HSE06-D3(BJ)//r²SCAN+rVV10 predicts that the reaction O-Ni(C5H5)* + H2S → O-Ni(SH)* + CpH (co-reactant's ligand exchange; following O-H* + NiCp2 → O-Ni(C5H5)* + CpH; the grafted Ni is bonded to one O of the surface) on α-cristobalite SiO$_{2}$(101) with 4.9 Q3 silanols (single Si-OH) per nm² (1.63 nm² surface cell) (remark: r2SCAN+rVV10 missed its lab check on barriers; a spin crossing wasn't calculated) has a ΔE‡ measured from the infinitely separated reactants of 0.98 eV, a reverse activation barrier measured from the adsorbed final state of 1.18 eV and an overall reaction barrier, maximum energy rise from any state to a subsequent state, including product desorption of 1.38 eV.